Calculated properties

compound & space group & functional & result \\
\hline
Y5BiS4 & C2/m & r2SCAN & unscreened Drude ħω_p 3.81 eV; lowest unscreened intraband plasma energy over electric-field directions 2.95 eV; energy of the lowest plasmon mode 17.12 eV; plasmonic FOM (−Re ε/Im ε) at 633 nm 0.51; solar energy absorption of an opaque layer 45 %; luminous transmittance of a 10 nm thick film 67 % \\
tetragonal intermetallic LaPtGa$_2$Al$_4$ & No. 123 & r2SCAN & unscreened Drude ħω_p 4.19 eV; lowest unscreened intraband plasma energy over electric-field directions 3.65 eV; energy of the lowest plasmon mode 14.83 eV; solar energy absorption of an opaque layer 43 %; luminous transmittance of a 10 nm thick film 23 %; spectral width of the indefinite-permittivity range 0.00 eV \\
tetragonal Ag2 Al1 Au2 In1 Li2 & No. 115 & r2SCAN & unscreened Drude ħω_p 7.73 eV; lowest unscreened intraband plasma energy over electric-field directions 7.64 eV; plasmonic FOM (−Re ε/Im ε) at 633 nm 2.1; solar energy absorption of an opaque layer 21 %; luminous transmittance of a 10 nm thick film 44 %; spectral width of the indefinite-permittivity range 0.00 eV \\
tetragonal intermetallic Nb$_4$CoNi & No. 97 & r2SCAN & unscreened Drude ħω_p 3.50 eV; energy of the lowest plasmon mode 10.03 eV; plasmonic FOM (−Re ε/Im ε) at 633 nm 0.21; solar energy absorption of an opaque layer 35 %; luminous transmittance of a 10 nm thick film 16 %; spectral width of the indefinite-permittivity range 0.00 eV \\
parkerite (Ni$_3$Bi$_2$S$_2$) & - & r2SCAN & unscreened Drude ħω_p 3.77 eV; lowest unscreened intraband plasma energy over electric-field directions 3.14 eV; energy of the lowest plasmon mode 19.34 eV; plasmonic FOM (−Re ε/Im ε) at 633 nm 0.04; solar energy absorption of an opaque layer 45 %; luminous transmittance of a 10 nm thick film 26 % \\
tetragonal Ga1 P2 Pd7 Te2 & No. 139 & r2SCAN & unscreened Drude ħω_p 4.85 eV; lowest unscreened intraband plasma energy over electric-field directions 1.64 eV; energy of the lowest plasmon mode 16.37 eV; plasmonic FOM (−Re ε/Im ε) at 633 nm 0.48; solar energy absorption of an opaque layer 33 %; luminous transmittance of a 10 nm thick film 20 % \\
LaNb2Ir2 & I4/mmm & r2SCAN & unscreened Drude ħω_p 4.58 eV; lowest unscreened intraband plasma energy over electric-field directions 3.55 eV; energy of the lowest plasmon mode 13.23 eV; solar energy absorption of an opaque layer 46 %; luminous transmittance of a 10 nm thick film 20 %; spectral width of the indefinite-permittivity range 0.00 eV \\
orthorhombic intermetallic ScZrNi$_2$Al$_4$ & No. 38 & r2SCAN & unscreened Drude ħω_p 3.32 eV; lowest unscreened intraband plasma energy over electric-field directions 1.66 eV; energy of the lowest plasmon mode 16.17 eV; solar energy absorption of an opaque layer 45 %; luminous transmittance of a 10 nm thick film 24 %; spectral width of the indefinite-permittivity range 0.01 eV \\